Relaxed structures from a DFT study of Si on Hf's site near the interface of orthorhombic Hf0.5Zr0.5O2(100) on amorphous SiO2

They can include metastable forms and reference structures, such as a clean host or a free molecule. Learned potentials proposed many of the starting structures, and made any amorphous part.

A periodic cell (Hf24O174Si38Zr25, charge -1, net moment 1 μB), relaxed in r2SCAN:
261
Lattice="11.3069 0 0 0.0483 11.343 0 0 0 25.8547" pbc="T T T"
O 11.193 10.199 0.005
O 6.733 1.009 0.112
O 2.87 5.972 0.067
O 4.932 7.615 0.192
O 7.256 8.801 0.225
O 9.312 1.824 0.254
O 4.882 4.078 0.317
O 0.355 6.745 0.26
O 2.441 10.885 0.37
Zr 9.119 4.068 0.9
Zr 2.395 1.775 0.963
Hf 1.106 4.96 0.971
Hf 3.55 9.274 1.082
Zr 4.62 5.786 1.241
Zr 11.283 8.541 1.178
Hf 5.887 2.729 1.29
Zr 6.826 10.648 1.264
Hf 10.456 0.538 1.407
Hf 8.21 7.338 1.359
O 8.792 10.68 1.703
O 4.24 1.548 1.759
O 10.921 3.642 1.788
O 6.578 6.135 1.786
O 1.856 8.388 1.847
O 7.662 3.254 2.345
O 0.923 1.005 2.434
O 2.001 3.316 2.441
O 5.306 10.017 2.392
O 3.113 5.503 2.544
O 8.877 5.543 2.527
O 9.888 7.858 2.527
O 4.148 7.831 2.626
O 6.47 0.954 2.686
O 11.019 10.167 2.666
O 5.247 4.001 2.911
O 0.665 6.082 2.874
O 7.468 8.614 2.92
O 9.776 1.566 3.048
O 3.003 10.65 2.995
Zr 4.6 0.45 3.612
Zr 0.237 2.774 3.599
Zr 7.04 5.047 3.59
Zr 2.409 7.267 3.598
Zr 9.256 9.618 3.705
Hf 5.638 8.521 3.941
Hf 7.938 1.744 3.955
Hf 3.398 4.01 3.958
Hf 10.281 6.229 3.981
Hf 1.249 10.806 3.971
O 3.489 1.922 4.431
O 5.803 6.463 4.394
O 10.322 4.172 4.451
O 1.228 8.723 4.457
O 8.08 11.032 4.484
O 7.267 3.467 4.941
O 0.492 1.203 5.008
O 2.735 5.733 5.042
O 9.556 8.01 5.017
O 5.043 10.264 5.025
O 6.144 1.206 5.242
O 1.662 3.479 5.197
O 8.454 5.738 5.164
O 3.922 8.008 5.225
O 10.699 10.296 5.256
O 4.668 4.184 5.622
O 6.965 8.745 5.608
O 9.165 1.926 5.67
O 0.184 6.451 5.653
O 2.469 11.006 5.685
Zr 9.082 3.985 6.247
Zr 4.558 6.259 6.233
Zr 2.289 1.735 6.289
Zr 0.056 8.547 6.264
Zr 6.845 10.825 6.255
Hf 8.118 7.341 6.541
Hf 10.348 0.556 6.6
Hf 5.812 2.787 6.578
Hf 1.34 5.051 6.618
Hf 3.636 9.613 6.61
O 6.412 6.174 7.014
O 10.917 3.93 7.107
O 1.912 8.489 7.088
O 4.115 1.644 7.179
O 8.663 10.76 7.166
O 7.57 3.342 7.525
O 0.826 1.02 7.58
O 3.117 5.582 7.623
O 9.886 7.857 7.603
O 5.421 10.141 7.676
O 8.754 5.607 7.821
O 4.268 7.883 7.818
O 11.014 10.132 7.837
O 6.512 1.07 7.859
O 1.927 3.327 7.907
O 7.514 8.472 8.203
O 9.745 1.728 8.3
O 5.209 3.915 8.285
O 0.725 6.233 8.276
O 3.062 10.706 8.354
Zr 6.932 5.092 8.82
Zr 2.477 7.341 8.837
Zr 9.19 9.623 8.89
Zr 4.78 0.536 8.998
Zr 0.092 2.865 8.955
Hf 1.207 10.806 9.129
Hf 10.208 6.301 9.179
Hf 5.717 8.584 9.202
Hf 7.902 1.8 9.284
Hf 3.439 3.95 9.312
O 5.798 6.562 9.655
O 1.303 8.753 9.681
O 10.363 4.365 9.79
O 3.528 1.91 9.914
O 8.513 11.224 10.003
O 0.56 1.181 10.112
O 7.439 3.592 10.053
O 2.674 5.751 10.203
O 9.63 8.055 10.222
O 5.003 10.201 10.349
O 6.243 1.049 10.425
O 10.79 10.293 10.397
O 8.378 5.897 10.487
O 3.886 8.009 10.472
O 1.603 3.498 10.638
O 7.246 8.984 10.641
O 4.656 4.327 10.883
O 9.294 2.217 10.966
O 0.117 6.595 10.958
O 2.368 10.951 11.048
Zr 4.556 6.172 11.371
Zr 2.166 1.597 11.469
Zr 0.167 8.643 11.453
Hf 9.984 0.445 11.599
Zr 8.73 4.105 11.591
Zr 6.807 10.789 11.68
Hf 1.253 5.27 11.809
Hf 8.269 7.521 11.762
Hf 3.563 9.47 11.89
O 6.322 6.749 12.264
O 1.88 8.551 12.366
O 10.788 4.104 12.479
O 8.296 0.166 12.601
O 0.249 1.571 12.617
O 7.194 3.328 12.659
O 3.054 6 12.789
O 9.893 8.085 12.929
O 10.758 10.359 12.961
O 4.997 10.852 13
O 8.455 5.76 13.129
O 7.195 8.966 13.094
O 3.111 1.243 13.229
O 4.579 8.229 13.236
O 1.852 3.508 13.303
Si 0.24 2.996 13.355
Si 6.104 7.858 13.5
O 4.563 3.61 13.736
O 0.816 6.103 13.678
Si 6.2 3.285 13.926
Si 10.293 9.243 14.03
Si 3.877 0.125 14.081
Si 2.289 6.357 14.238
O 2.86 10.207 14.304
Si 3.102 3.696 14.436
Si 7.713 5.76 14.584
O 11.034 2.882 14.844
O 6.7 7.054 14.788
O 0.375 8.934 14.798
O 6.766 4.487 14.884
O 2.861 5.127 15.147
O 2.598 7.688 15.104
Si 1.93 9.154 15.174
O 9.166 9.379 15.186
O 4.424 0.643 15.54
O 2.809 2.613 15.6
O 8.867 5.766 15.699
O 0.528 0.513 15.922
Si 11.136 1.948 16.141
Si 3.983 1.925 16.465
O 9.601 1.683 16.572
O 5.113 3.097 16.612
O 1.805 9.733 16.704
Si 9.29 9.114 16.79
Si 9.615 6.068 17.073
O 9.889 7.652 17.133
Si 0.609 10.75 17.128
O 10.937 5.16 17.247
O 0.622 2.772 17.276
O 10.428 10.127 17.339
O 7.573 3.081 17.418
O 7.816 9.283 17.496
Si 6.101 3.571 17.812
Si 8.811 2.185 17.882
O 3.551 1.542 17.982
Si 11.183 3.861 18.196
O 6.182 5.153 18.199
O 8.757 5.596 18.341
O 0.838 0.202 18.515
O 8.251 0.888 18.648
O 9.845 3.096 18.75
Si 7.092 8.975 18.94
O 5.576 2.758 19.113
Si 7.376 5.84 19.099
O 5.475 9.109 19.198
O 7.316 7.427 19.291
Si 4.231 1.909 19.423
O 0.809 4.261 19.425
O 1.342 6.884 19.663
O 0.696 9.412 19.849
Si 8.529 0.067 20.006
O 7.804 9.993 19.983
Si 0.39 10.984 19.953
O 4.665 0.547 20.15
O 10.137 11.173 20.207
Si 1.233 5.445 20.406
O 3.308 2.708 20.499
O 7.477 5.127 20.531
Si 1.564 8.251 20.514
O 3.121 8.701 20.472
Si 4.726 8.799 20.628
O 2.688 5.167 21.02
O 1.096 0.399 21.139
O 8.033 0.994 21.204
O 5.116 4.365 21.298
O 5.275 7.445 21.334
Si 3.596 3.951 21.532
O 0.18 5.558 21.63
Si 4.718 0.168 21.73
O 5.113 9.946 21.707
Si 6.612 4.637 21.797
O 0.93 8.029 21.997
O 7.273 3.282 22.345
O 3.319 0.404 22.439
Si 7.288 1.679 22.427
O 5.795 1.076 22.515
Si 1.742 0.633 22.587
Si 0.408 6.687 22.78
O 6.517 5.791 22.926
Si 5.483 7.042 22.897
O 3.383 3.706 23.117
O 1.43 2.118 23.15
O 4.079 6.712 23.595
O 10.366 6.765 23.648
O 6.166 8.259 23.729
O 1.246 10.885 23.66
O 8.135 1.326 23.759
O 1.609 6.308 23.763
Si 2.517 2.827 24.173
Si 2.821 6.967 24.623
O 3.317 1.692 24.973
O 2.663 8.486 25.141
Si 10.189 6.4 25.24
Si 5.864 8.662 25.247
Si 7.939 1.843 25.258
Si 1.141 11.041 25.251
O 1.863 3.536 25.521
O 10.697 4.764 25.488
O 7.445 3.349 25.571
O 5.195 10.084 25.639
O 0.579 1.167 25.755
O 8.636 5.847 25.765
O 9.676 7.937 25.838

A periodic cell (Hf24O174Si38Zr25), relaxed in HSE06:
261
Lattice="11.3069 0 0 0.0483 11.343 0 0 0 25.8547" pbc="T T T"
O 9.696 7.941 0.009
O 11.222 10.208 0.038
O 2.882 5.972 0.129
O 6.761 1.019 0.167
O 4.953 7.622 0.226
O 7.273 8.807 0.25
O 9.33 1.849 0.287
O 0.358 6.743 0.301
O 4.903 4.094 0.396
O 2.466 10.898 0.375
Zr 9.135 4.079 0.941
Zr 2.423 1.787 0.952
Hf 1.106 4.944 0.963
Hf 3.565 9.273 1.084
Zr 11.305 8.547 1.19
Hf 5.918 2.74 1.348
Zr 4.648 5.808 1.273
Zr 6.849 10.648 1.284
Hf 10.478 0.55 1.425
Hf 8.233 7.348 1.388
O 8.806 10.698 1.741
O 4.252 1.568 1.784
O 10.931 3.668 1.836
O 6.595 6.151 1.848
O 1.866 8.418 1.892
O 0.946 1.031 2.444
O 7.698 3.276 2.407
O 5.342 10.039 2.422
O 2.027 3.344 2.454
O 9.916 7.878 2.546
O 3.203 5.527 2.623
O 8.899 5.561 2.566
O 6.489 0.97 2.725
O 4.165 7.865 2.654
O 11.038 10.177 2.683
O 0.717 6.105 2.915
O 7.5 8.636 2.947
O 5.301 3.986 2.993
O 3.036 10.685 3.016
O 9.81 1.583 3.082
Zr 4.622 0.458 3.613
Zr 0.268 2.787 3.611
Zr 7.07 5.059 3.628
Zr 2.437 7.276 3.607
Zr 9.277 9.635 3.715
Hf 7.966 1.763 3.993
Hf 3.439 4.017 3.995
Hf 10.317 6.245 3.999
Hf 5.663 8.539 3.965
Hf 1.273 10.821 3.968
O 3.53 1.927 4.467
O 10.376 4.195 4.504
O 5.845 6.478 4.452
O 1.282 8.744 4.499
O 8.12 11.053 4.523
O 0.532 1.216 5.011
O 7.314 3.497 5.012
O 9.599 8.033 5.034
O 5.077 10.294 5.048
O 2.775 5.755 5.086
O 1.709 3.481 5.23
O 8.49 5.754 5.183
O 6.188 1.242 5.294
O 3.97 8.024 5.258
O 10.734 10.314 5.258
O 6.994 8.773 5.632
O 9.197 1.963 5.706
O 4.694 4.202 5.706
O 0.218 6.487 5.694
O 2.495 11.023 5.705
Zr 2.337 1.718 6.272
Zr 9.112 4.012 6.27
Zr 4.596 6.279 6.255
Zr 0.11 8.584 6.263
Zr 6.869 10.844 6.268
Hf 8.147 7.362 6.549
Hf 10.369 0.565 6.595
Hf 5.852 2.802 6.638
Hf 1.379 5.086 6.613
Hf 3.666 9.624 6.631
O 10.964 3.96 7.137
O 6.437 6.178 7.076
O 1.956 8.5 7.14
O 4.136 1.709 7.231
O 8.682 10.769 7.184
O 0.835 1.078 7.572
O 7.593 3.393 7.627
O 9.933 7.89 7.602
O 3.166 5.585 7.665
O 5.454 10.159 7.699
O 8.816 5.625 7.798
O 11.039 10.163 7.822
O 6.539 1.097 7.885
O 1.972 3.343 7.93
O 4.302 7.9 7.851
O 7.545 8.45 8.231
O 9.765 1.784 8.311
O 0.832 6.215 8.324
O 3.098 10.761 8.358
O 5.249 3.925 8.487
Zr 0.114 2.829 8.909
Zr 6.977 5.163 8.873
Zr 2.559 7.351 8.901
Zr 9.191 9.659 8.9
Zr 4.826 0.538 9.023
Hf 10.282 6.388 9.103
Hf 1.236 10.783 9.118
Hf 3.386 3.924 9.239
Hf 7.905 1.88 9.324
Hf 5.721 8.6 9.25
O 5.753 6.532 9.734
O 1.314 8.739 9.652
O 10.391 4.391 9.784
O 3.598 1.966 9.96
O 8.58 11.305 9.969
O 0.589 1.187 10.072
O 7.464 3.678 10.221
O 9.741 8.087 10.19
O 2.934 5.67 10.31
O 8.462 5.996 10.34
O 6.299 1.102 10.416
O 5.1 10.247 10.357
O 10.823 10.296 10.376
O 3.901 8.088 10.505
O 7.373 9.063 10.601
O 1.649 3.518 10.653
O 0.182 6.556 10.93
O 9.32 2.274 11.006
O 2.366 10.944 11.049
Zr 9.073 4.263 11.347
Zr 0.219 8.643 11.443
Zr 2.177 1.596 11.45
Hf 10.041 0.449 11.571
Zr 4.536 6.413 11.552
Zr 6.883 10.832 11.637
O 5.043 4.373 11.744
Hf 8.355 7.591 11.7
Hf 1.303 5.274 11.88
O 6.46 6.794 12.16
Hf 3.475 9.646 12.224
O 1.926 8.419 12.28
O 10.851 4.08 12.479
O 8.385 0.149 12.575
O 0.303 1.562 12.578
O 8.662 5.761 12.924
O 3.027 5.959 12.948
O 9.909 8.166 12.891
O 10.862 10.379 12.912
O 3.32 1.337 13.039
O 5.23 10.898 13.007
O 5.807 2.045 13.112
Si 5.503 3.64 13.109
O 4.66 8.082 13.136
O 7.258 8.958 13.097
Si 0.193 2.933 13.394
O 1.748 3.499 13.462
Si 6.212 7.816 13.454
O 0.728 6.157 13.642
Si 4.734 0.958 13.709
O 6.833 4.271 13.796
Si 10.317 9.32 14.005
O 4.287 3.818 14.149
O 2.763 10.09 14.073
Si 7.717 5.549 14.244
Si 2.151 6.37 14.333
O 6.748 6.835 14.642
Si 2.811 3.754 14.724
O 10.827 2.721 14.801
O 0.346 8.893 14.781
O 2.569 7.688 15.127
Si 1.923 9.178 15.088
O 9.173 9.563 15.128
O 4.719 1.01 15.352
O 2.437 5.157 15.387
O 8.605 5.267 15.55
O 2.67 2.535 15.754
O 0.264 0.397 15.935
Si 10.907 1.838 16.149
Si 4.038 2.009 16.451
O 9.373 1.631 16.588
O 9.614 7.461 16.61
O 1.831 9.774 16.612
O 4.927 3.356 16.709
Si 9.236 9.03 16.675
Si 9.391 5.889 16.823
O 10.751 5.061 17.074
Si 0.557 10.633 17.11
O 0.411 2.683 17.256
O 7.416 3.157 17.356
O 10.47 9.818 17.373
O 7.812 9.21 17.481
O 3.723 1.421 17.931
Si 8.61 2.227 17.874
Si 5.992 3.691 17.868
Si 11.012 3.844 18.122
O 8.625 5.638 18.203
O 6.084 5.257 18.282
O 0.825 0.082 18.488
O 8.031 0.986 18.708
O 9.665 3.137 18.712
Si 7.089 8.965 18.945
O 5.575 2.802 19.148
Si 7.347 5.882 19.122
O 5.466 9.056 19.196
O 0.631 4.315 19.33
Si 4.285 1.864 19.401
O 7.37 7.455 19.402
O 1.256 6.883 19.667
Si 0.327 10.968 19.941
Si 8.453 0.114 19.995
O 0.595 9.391 19.974
O 7.76 10.03 19.954
O 10.074 11.249 20.051
O 4.753 0.541 20.167
O 3.308 2.651 20.44
Si 1.144 5.422 20.358
O 3.08 8.671 20.409
O 7.472 5.098 20.518
Si 1.526 8.227 20.533
Si 4.681 8.768 20.611
O 2.612 5.08 20.903
O 0.988 0.402 21.148
O 8.048 0.953 21.284
O 5.06 4.394 21.278
O 5.211 7.429 21.356
Si 3.551 3.913 21.46
Si 4.701 0.143 21.737
O 0.174 5.518 21.653
O 5.028 9.91 21.706
Si 6.567 4.624 21.768
O 0.988 7.963 22.043
O 7.18 3.251 22.327
O 3.272 0.428 22.371
Si 7.254 1.655 22.461
Si 1.696 0.624 22.567
O 5.788 0.992 22.573
Si 0.432 6.633 22.807
O 6.495 5.777 22.902
Si 5.466 7.029 22.907
O 3.322 3.676 23.049
O 1.381 2.093 23.166
O 4.084 6.697 23.65
O 10.391 6.739 23.68
O 6.165 8.237 23.749
O 1.258 10.878 23.674
O 8.118 1.374 23.8
O 1.615 6.259 23.819
Si 2.487 2.819 24.146
Si 2.824 6.944 24.663
O 3.306 1.708 24.965
O 2.666 8.462 25.186
Si 7.95 1.864 25.3
Si 10.202 6.402 25.269
Si 5.885 8.658 25.263
Si 1.162 11.05 25.261
O 1.864 3.537 25.512
O 10.7 4.763 25.53
O 7.456 3.363 25.648
O 5.221 10.078 25.668
O 0.6 1.17 25.779
O 8.658 5.851 25.815

A periodic cell (Hf24O174Si38Zr25, charge -1, net moment 1 μB), relaxed in HSE06:
261
Lattice="11.3069 0 0 0.0483 11.343 0 0 0 25.8547" pbc="T T T"
O 9.697 7.939 0.007
O 11.224 10.197 0.033
O 2.886 5.969 0.113
O 6.764 1.013 0.156
O 4.958 7.615 0.221
O 7.277 8.808 0.239
O 9.333 1.846 0.278
O 0.366 6.748 0.287
O 4.907 4.095 0.371
O 2.465 10.896 0.372
Zr 9.137 4.079 0.935
Zr 2.416 1.782 0.959
Hf 1.111 4.952 0.975
Hf 3.568 9.278 1.094
Zr 11.305 8.542 1.196
Hf 5.912 2.74 1.334
Zr 4.648 5.798 1.271
Zr 6.85 10.645 1.284
Hf 10.476 0.545 1.423
Hf 8.229 7.345 1.381
O 8.806 10.698 1.729
O 4.25 1.567 1.774
O 10.933 3.666 1.825
O 6.597 6.146 1.828
O 1.867 8.416 1.881
O 0.945 1.024 2.438
O 2.023 3.336 2.444
O 7.693 3.271 2.386
O 5.335 10.034 2.413
O 8.899 5.557 2.547
O 9.91 7.874 2.542
O 3.179 5.522 2.601
O 4.159 7.857 2.645
O 6.483 0.965 2.711
O 11.034 10.175 2.679
O 0.709 6.109 2.895
O 7.494 8.64 2.928
O 5.29 3.999 2.96
O 3.034 10.68 3.004
O 9.808 1.581 3.066
Zr 4.621 0.455 3.616
Zr 0.266 2.781 3.608
Zr 7.069 5.055 3.617
Zr 2.434 7.276 3.61
Zr 9.275 9.63 3.718
Hf 7.965 1.752 3.984
Hf 3.433 4.018 3.987
Hf 10.312 6.246 3.995
Hf 5.659 8.535 3.959
Hf 1.272 10.816 3.972
O 3.531 1.929 4.45
O 5.837 6.476 4.42
O 10.374 4.191 4.478
O 1.277 8.741 4.487
O 8.115 11.045 4.508
O 0.53 1.212 5.005
O 7.308 3.486 4.98
O 9.592 8.03 5.025
O 5.071 10.289 5.04
O 2.772 5.755 5.073
O 1.704 3.482 5.207
O 8.49 5.747 5.155
O 3.965 8.021 5.246
O 6.186 1.224 5.276
O 10.735 10.307 5.255
O 6.991 8.769 5.609
O 9.201 1.949 5.682
O 4.691 4.198 5.675
O 0.218 6.486 5.669
O 2.498 11.024 5.692
Zr 4.593 6.279 6.248
Zr 2.329 1.724 6.272
Zr 9.121 3.999 6.25
Zr 0.106 8.581 6.275
Zr 6.861 10.834 6.271
Hf 8.14 7.358 6.537
Hf 10.369 0.555 6.606
Hf 5.842 2.791 6.618
Hf 1.375 5.085 6.615
Hf 3.664 9.626 6.636
O 6.447 6.154 7.015
O 10.961 3.957 7.112
O 1.952 8.513 7.128
O 4.129 1.688 7.207
O 8.673 10.769 7.174
O 0.845 1.065 7.572
O 7.606 3.366 7.575
O 9.92 7.888 7.589
O 3.173 5.584 7.652
O 5.452 10.154 7.701
O 8.823 5.612 7.762
O 4.306 7.898 7.833
O 11.03 10.16 7.827
O 6.53 1.088 7.875
O 1.954 3.346 7.901
O 7.527 8.439 8.201
O 9.775 1.785 8.287
O 0.815 6.24 8.285
O 5.264 3.896 8.408
O 3.096 10.742 8.36
Zr 7 5.126 8.812
Zr 0.136 2.818 8.907
Zr 2.561 7.364 8.912
Zr 9.148 9.64 8.909
Zr 4.826 0.528 9.038
Hf 10.277 6.384 9.092
Hf 1.232 10.768 9.138
Hf 3.416 3.944 9.22
Hf 7.915 1.852 9.301
Hf 5.694 8.587 9.277
O 5.814 6.516 9.641
O 1.301 8.726 9.658
O 10.402 4.384 9.751
O 3.614 1.976 9.941
O 8.614 11.313 9.954
O 0.577 1.175 10.076
O 7.486 3.652 10.157
O 9.716 8.079 10.177
O 2.757 5.69 10.256
O 8.451 5.98 10.306
O 6.307 1.092 10.415
O 5.091 10.24 10.376
O 10.83 10.276 10.391
O 3.938 8.024 10.496
O 7.404 9.101 10.548
O 1.651 3.486 10.654
O 0.11 6.536 10.929
O 9.333 2.267 10.986
O 2.393 10.95 11.045
Zr 9.071 4.247 11.309
Zr 4.59 6.07 11.345
Zr 2.206 1.577 11.454
Zr 0.183 8.609 11.451
Hf 10.053 0.444 11.566
Hf 8.294 7.579 11.672
Zr 6.876 10.828 11.671
Hf 1.294 5.274 11.846
O 5.426 4.337 12.02
O 6.352 6.943 12.086
Hf 3.495 9.556 12.23
O 1.899 8.386 12.259
O 10.839 4.076 12.461
O 8.38 0.191 12.562
O 0.312 1.548 12.595
O 8.514 5.676 12.871
O 3.07 5.927 12.887
O 9.857 8.097 12.898
O 10.792 10.33 12.911
O 3.377 1.428 13.034
O 5.214 10.931 13.001
O 7.268 8.997 13.05
O 5.918 2.007 13.366
Si 0.192 2.938 13.38
Si 5.651 3.605 13.412
Si 6.168 7.885 13.435
O 4.654 8.305 13.377
O 1.74 3.511 13.471
O 0.757 6.172 13.598
Si 4.731 0.952 13.764
Si 10.259 9.263 14
O 2.65 10.134 14.015
O 4.287 3.783 14.238
O 6.882 4.227 14.259
Si 7.742 5.587 14.311
Si 2.197 6.386 14.26
O 6.778 6.889 14.591
Si 2.791 3.768 14.74
O 10.814 2.767 14.792
O 0.291 8.868 14.788
Si 1.874 9.189 15.044
O 2.547 7.713 15.079
O 9.123 9.505 15.136
O 4.609 0.951 15.411
O 2.444 5.196 15.359
O 8.782 5.467 15.527
O 2.616 2.569 15.795
O 0.286 0.46 15.918
Si 10.906 1.887 16.136
Si 3.97 1.998 16.482
O 9.376 1.666 16.588
O 1.791 9.787 16.578
O 4.906 3.313 16.744
Si 9.229 9.086 16.71
O 9.701 7.551 16.815
Si 9.463 5.974 16.89
Si 0.555 10.689 17.086
O 10.803 5.13 17.182
O 0.399 2.721 17.258
O 7.409 3.157 17.387
O 10.426 9.958 17.362
O 7.788 9.255 17.49
Si 8.619 2.239 17.885
Si 5.974 3.667 17.887
O 3.655 1.432 17.974
Si 11.023 3.859 18.164
O 8.591 5.624 18.184
O 6.053 5.238 18.298
O 0.843 0.113 18.479
O 8.062 0.98 18.71
O 9.666 3.151 18.732
Si 7.081 8.979 18.95
Si 7.325 5.88 19.11
O 5.562 2.778 19.171
O 5.462 9.078 19.213
Si 4.258 1.861 19.425
O 0.656 4.272 19.386
O 7.35 7.456 19.375
O 1.265 6.868 19.669
O 0.618 9.391 19.925
Si 0.35 10.97 19.924
Si 8.476 0.107 19.998
O 7.775 10.025 19.968
O 10.097 11.242 20.069
O 4.724 0.528 20.179
Si 1.16 5.414 20.379
O 3.083 8.661 20.425
O 3.3 2.654 20.479
O 7.468 5.11 20.515
Si 1.525 8.225 20.519
Si 4.683 8.77 20.625
O 2.63 5.095 20.93
O 1.021 0.383 21.141
O 8.063 0.952 21.282
O 5.069 4.386 21.298
O 5.226 7.429 21.356
Si 3.557 3.919 21.488
O 0.179 5.523 21.663
O 5.03 9.908 21.725
Si 4.702 0.141 21.751
Si 6.579 4.626 21.771
O 0.956 7.984 22.022
O 7.204 3.253 22.317
O 3.283 0.426 22.403
Si 7.268 1.657 22.456
Si 1.704 0.62 22.572
O 5.799 1 22.563
Si 0.428 6.653 22.805
O 6.511 5.779 22.904
Si 5.476 7.029 22.91
O 3.323 3.685 23.074
O 1.385 2.094 23.159
O 4.093 6.693 23.643
O 10.388 6.749 23.677
O 6.17 8.239 23.747
O 1.251 10.876 23.671
O 8.127 1.369 23.794
O 1.624 6.29 23.801
Si 2.482 2.816 24.157
Si 2.834 6.952 24.66
O 3.301 1.702 24.967
O 2.683 8.47 25.177
Si 7.954 1.86 25.296
Si 10.205 6.403 25.267
Si 5.884 8.656 25.264
Si 1.161 11.045 25.261
O 1.858 3.533 25.517
O 10.706 4.769 25.525
O 7.459 3.36 25.63
O 5.221 10.077 25.663
O 0.596 1.164 25.772
O 8.658 5.85 25.8
